Computed values

Task: estimate the HSEsol result for WSn₂ (0001) (space group P6₂22, #180) (slab thickness = 7.5 Å) (remark: doubtful: the k-mesh, or the interpolation on it, may be too coarse).
Answer: work function 4.29 eV

Q: What does revPBE+D3(BJ) give for a neutral Bi-on-S antisite (next to 3 Bi, 2 In and 1 Sb) in a sheet of Bi2InSbS2Te4 (20-atom cell) (remark: doubtful)?
A: The work function is 4.85 eV.

Task: estimate the DFT (PBE) result for MoPb₂ (0001) (space group P6₄22, #181) (slab thickness = 12.6 Å) (remark: doubtful: the cell's symmetry or starting geometry may have kept it from a lower structure).
Answer: work function 4.01 eV

Q: What does DFT (PBE) give for HfWN₂ (112̄0) (space group P6̄m2, #187) (slab thickness = 8.8 Å)?
A: The work function is 4.21 eV.

Task: estimate the DFT (PBEsol) result for a (100) slab of CrO₂ (~9 Å thick).
Answer: work function 6.01 eV

Q: What does DFT (PBE) give for the (001) surface of Ni3In2Bi2 (space group C2/m) (5.1 Å film)?
A: The work function is 4.09 eV.

Q: What does PW91 give for RhGe (0 0 1) (space group Pnma, #62) (slab thickness = 6.5 Å)?
A: The work function is 4.49 eV.

Q: What does DFT (PBEsol) give for P-site S in a sheet of BP (1-in-16 replacement)?
A: The work function is 4.09 eV.

Task: estimate the DFT (PBEsol) result for Ta₃WMo₂ (0 1 0) (space group Amm2, #38) (slab thickness = 6.4 Å).
Answer: work function 4.05 eV

Task: estimate the DFT (PBEsol) result for FeB-type LaSi (0 1 0) (slab thickness = 7.9 Å).
Answer: work function 2.95 eV

Task: estimate the optB88-vdW result for Ta₂TiC₃ (1 0 0) (space group C2/m, #12) (slab thickness = 19.8 Å).
Answer: work function 4.01 eV

Task: estimate the DFT (PBE) result for Fe₂SeTe (112̄0) (space group P6̄m2, #187) (slab thickness = 8.0 Å).
Answer: work function 4.89 eV